a single Ag_Si defect 3.1 Å beneath the Si-terminated (111) surface of C54-TiSi<sub>2</sub> (crystal axes a, b, c in order of increasing length) was studied in BEEF-vdW on rescaled rev-vdW-DF2 geometries (remark: the same calculation in rev-vdW-DF2 missed its lab check on pure metals; the clean surface is partly reconstructed), where its substitution energy E<sub>sub</sub> (Ag on the Si site, elemental solid reference states) equals 1.93 eV and its segregation energy relative to the equivalent site 4.4 Å below the surface (negative if this site is favored) equals -0.23 eV. Within LAK on r²SCAN geometries, a Zn atom (bonded to 4 O; 2.47 Å from the defect) at interstitial H (charge +1; as a hydroxyl; nearest metals Zn at 2.5 Å, In at 2.8 Å, In at 2.8 Å, Ga at 3.0 Å and In at 3.1 Å) in a-InGaZnO<sub>4</sub> (cooling rate 270 K/ps) (remark: such values missed their lab check; a learned potential made the glass; the sign means little, as η is near 1) is found to have a ⁶⁷Zn C_Q of -20.6 MHz. The reaction SiH2(g) + H* → SiH3* (insertion in a surface bond) at a surface Ga atom on GaN(0001):H (0.75 ML H coverage, 1.05 nm² surface cell) was studied in rev-vdW-DF2//r²SCAN+rVV10 (remark: not checked against measurements; a structure isn't fully relaxed), where its E<sub>ads</sub> before reaction (negative = bound) equals -1.74 eV and its energy change on going from the separated reactants to the product equals -2.72 eV. Bis(ethylbenzene)molybdenum adsorbed on a full inhibitor layer of (dimethylamino)trimethylsilane (bound by SiMe3(NMe2) → SiC5H14N* + ½ H2; 2.0 per nm²) on clean molybdenum (110) surface (1.54 nm² periodic slab, gas held at 10 Pa) was studied in transition-state theory on optB88-vdW//r²SCAN+rVV10 (remark: not checked against measurements; a structure isn't fully relaxed; with estimated vibrations), where its lg θ<sub>eq</sub> for molecular adsorption at 250 °C, with no reactions considered equals -6.3.